First-principles data

free pair of neutral boron and titanium atoms, lowest electronic state found, relative to the separate atoms | scalar-relativistic ωB97M-V (remark: not checked against measurements) | E_int at R = 1.4 Å: 0.965 eV | E_int at R = 1.5 Å: -0.100 eV | E_int at R = 1.6 Å: -0.652 eV
SrTiO3 with the perovskite structure, (001) film at +2% biaxial strain, space group Ima2, pseudocubic axes a ≤ b | r2SCAN+rVV10 (remark: not checked against measurements; omits the quantum motion that keeps real SrTiO3 non-polar) | site-averaged Ti polar displacement δ_a: 0.115 angstrom | average polar displacement of Ti along b: 0.115 angstrom | average c-axis polar displacement of titanium atoms: 0.000 angstrom
interstitial Li inside the layer in free-standing monolayer 2H-WSe2 | rev-vdW-DF2 (remark: the same atoms are lower as another defect; not checked against measurements) | neutral defect formation energy referenced to bcc Li: 3.52 eV
rhombohedral antimony telluride [R-3m, #166], O interstitial, with the pure elements as reservoirs | r2SCAN+rVV10 with HSE06 band edges (remark: an unsure finite-size correction; a lower state may be missing; not checked against measurements) | E_form (E_F at midgap): -1.04 eV | most stable charge state with the Fermi level at midgap: -2 e
CNH on the Ni/Si-terminated NiSi(010) surface (b < a < c setting) | r2SCAN+rVV10//rev-vdW-DF2 (remark: the same calculation in rev-vdW-DF2 missed its lab check) | formation energy E_f with respect to gaseous CH4, NH3 and H2: 1.85 eV
Au_2 cluster on the bare TiN(111) surface with Ti as the outermost layer, lowest form found, unreacted with the surface | RPBE (remark: the same calculation in r2SCAN+rVV10 missed its lab check; the program warned about an electronic state; the slab's magnetism may be an artefact) | binding energy per atom relative to isolated adatoms (positive = bound): -0.01 eV | ΔE for detaching one adatom to infinite separation on the surface: -0.02 eV | excess energy per atom relative to the bulk metal: -1.12 eV | energy released per atom on forming the adsorbed cluster from free gas-phase atoms (positive if exothermic): 3.58 eV
InGaZnO4 in the amorphous state, In atom (with a share of the trapped electrons; neighbours O at 2.14, 2.18 and 2.24 Å; nearest metal Zn at 2.94 Å; 2.59 Å from the defect) at interstitial H (charge -1; as a hydroxyl; nearest metals Zn at 2.4 Å, In at 2.6 Å, In at 2.6 Å, Zn at 2.8 Å and In at 3.2 Å) | HSE06 on r2SCAN geometries (remark: such values missed their lab check, which had only other elements; a learned potential made the glass; it may ionize in a larger cell; metals trap two of the electrons, and in HSE06 such forms are almost never as stable as charge +1; includes a lasting rearrangement of the glass) | ¹¹⁵In C_Q: 201 MHz | η_Q: 0.66
molybdenum [Im-3m, #229], isolated [100] wire in vacuum, 0.75 nm in diameter,, 9 atoms per repeat | RPBE on rescaled r2SCAN geometries (remark: functionals differ widely on its moments) | Fermi-level DOS per atom: 1.50 states/(eV atom)